{"compound": "bare Ti(0001) surface", "system": "ordered monolayer of the amine C18H39N (R-NH2 → RNH2*, R = octadecyl), areal density 3.85 nm⁻², 2-molecule supercell", "method": "BEEF-vdW on rev-vdW-DF2 geometries", "remark": "not checked against measurements; r2SCAN+rVV10's magnetism here may be an artefact", "bare-surface work function Φ_0 [eV]": 4.53}
{"compound": "bare Ni(111) surface", "system": "ordered monolayer of the amine C12H27N (R-NH2 → RNH2*, R = dodecyl), areal density 4.81 nm⁻², 1-molecule supercell", "method": "optB88-vdW on rev-vdW-DF2 geometries", "remark": "not checked against measurements; noisy by about 0.05 eV", "bare-surface work function Φ_0 [eV]": 5.39}
{"compound": "bare Al(111) surface", "system": "ordered monolayer of the alkyne C14H26 (R-C≡CH → RCC* + ½ H2, R = dodecyl), areal density 4.15 nm⁻², 2-molecule supercell", "method": "optB88-vdW on rev-vdW-DF2 geometries", "remark": "not checked against measurements; noisy by about 0.05 eV", "bare-surface work function Φ_0 [eV]": 4.21}
{"compound": "bare Au(111) surface", "system": "ordered monolayer of the thiol C11H24OS (R-SH → RS* + ½ H2, R = 11-hydroxyundecyl), areal density 4.58 nm⁻², 1-molecule supercell", "method": "rev-vdW-DF2", "remark": "not checked against measurements; without the herringbone reconstruction", "bare-surface work function Φ_0 [eV]": 5.44}
{"compound": "bare Rh(111)", "system": "ordered monolayer of the phosphonic acid C8H19O3P (R-PO(OH)2 → RPO3* + H2, R = octyl), 3.22 molecules per nm², 1 per cell", "method": "optB88-vdW on rev-vdW-DF2 geometries", "remark": "not checked against measurements; noisy by about 0.05 eV", "bare-surface work function Φ_0 [eV]": 5.46}
{"compound": "bare RuO2(110) surface", "system": "ordered monolayer of the thiol C6H6S (R-SH → RS* + H*, R = phenyl, H* on a surface anion), areal density 2.55 nm⁻², 1-molecule supercell", "method": "BEEF-vdW on rev-vdW-DF2 geometries", "remark": "not checked against measurements; r2SCAN+rVV10's magnetism here may be an artefact", "bare-surface work function Φ_0 [eV]": 5.78}
{"compound": "bare RuAl(110)", "system": "ordered monolayer of the thiol C11H24OS (R-SH → RS* + ½ H2, R = 11-hydroxyundecyl), 5.32 molecules per nm², 2 per cell", "method": "optB88-vdW on rev-vdW-DF2 geometries", "remark": "not checked against measurements; r2SCAN+rVV10's magnetism here may be an artefact; noisy by about 0.05 eV", "bare-surface work function Φ_0 [eV]": 4.91}
{"compound": "bare Ir(111) surface", "system": "ordered monolayer of the carboxylic acid C12H24O3 (R-COOH → RCOO* + ½ H2, R = 11-hydroxyundecyl), areal density 3.93 nm⁻², 1-molecule supercell", "method": "optB88-vdW on rev-vdW-DF2 geometries", "remark": "not checked against measurements; noisy by about 0.05 eV", "bare-surface work function Φ_0 [eV]": 5.77}
{"compound": "bare Mo(110) surface", "system": "ordered monolayer of the carboxylic acid C8H8O2 (R-COOH → RCOO* + ½ H2, R = benzyl), areal density 4.77 nm⁻², 2-molecule supercell", "method": "rev-vdW-DF2", "remark": "not checked against measurements", "bare-surface work function Φ_0 [eV]": 4.82}
{"compound": "bare Ta(110) surface", "system": "ordered monolayer of the carboxylic acid C7H6O2 (R-COOH → RCOO* + ½ H2, R = phenyl), areal density 5.21 nm⁻², 2-molecule supercell", "method": "optB88-vdW on rev-vdW-DF2 geometries", "remark": "not checked against measurements; noisy by about 0.05 eV", "bare-surface work function Φ_0 [eV]": 4.99}
{"compound": "bare WC(0001), ending in W", "system": "ordered monolayer of the thiol C18H38S (R-SH → RS* + ½ H2, R = octadecyl), areal density 5.47 nm⁻², 2-molecule supercell", "method": "optB88-vdW on rev-vdW-DF2 geometries", "remark": "not checked against measurements; noisy by about 0.05 eV", "bare-surface work function Φ_0 [eV]": 5.08}
{"compound": "Ta-terminated (0001) face of θ-TaN", "system": "ordered monolayer of the thiol C12H26S (R-SH → RS* + ½ H2, R = dodecyl), areal density 5.38 nm⁻², 2-molecule supercell", "method": "optB88-vdW on rev-vdW-DF2 geometries", "remark": "not checked against measurements; noisy by about 0.05 eV", "bare-surface work function Φ_0 [eV]": 5.27}
{"compound": "bare Cu(110) surface", "system": "ordered monolayer of the amine C10H6F17N (R-NH2 → RNH2*, R = 1H,1H,2H,2H-perfluorodecyl), areal density 2.79 nm⁻², 1-molecule supercell", "method": "rev-vdW-DF2", "remark": "not checked against measurements", "bare-surface work function Φ_0 [eV]": 4.72}
{"compound": "bare Re(0001) surface", "system": "ordered monolayer of the thiol C6H6S (R-SH → RS* + ½ H2, R = phenyl), areal density 3.81 nm⁻², 2-molecule supercell", "method": "BEEF-vdW on rev-vdW-DF2 geometries", "remark": "not checked against measurements", "bare-surface work function Φ_0 [eV]": 5.23}